Computed values

Crystal; Space group; Case; Method; ¹⁷O hyperfine coupling (Axx + Ayy + Azz)/3 [MHz]; Anisotropic part b of the ¹⁷O hyperfine interaction (A∥ = a_iso + 2b) [MHz]; net unpaired spin inside the atomic Voronoi polyhedron [electrons]; s-projected spin magnetization within the atom's PAW sphere [electrons]; l = 1 component of the spin population in the atom's PAW sphere [electrons]
α-quartz SiO2; P3221; interstitial Cu, charge +2, spin 1/2, about C1 symmetry, nucleus: O with 2 Si at 1.65 to 1.67 Å and 1 Cu at 2.23 Å, 2.23 Å from the atom with the most spin; DFT-HSE06; -22.7; -7.34; 0.036; 0.003; 0.033